First-principles data

crystal	symmetry	system	theory	result
Al$_{2}$Pd$_{5}$U	#139	-	hybrid DFT (HSE06)	magnetic moment 0.26 μ_B/atom
In$_{3}$Sb$_{2}$As	#139	uniaxially strained by +0.8% along [110]	DFT (r2SCAN)	length of lattice vector a 4.236 Å; unit cell dimension c 17.86 Å; density 6.868 g/cc; mean NN distance 2.899 Å; minimum first-shell distance around In 2.812 Å; longest In bond length in the first coordination shell 3.125 Å